r2SCAN gives TcYSi [#129] a magnetization M of 0.07 μB/atom.
r2SCAN predicts that YRb₃P₂ [#72] has a magnetization M of 0.00 μB/atom.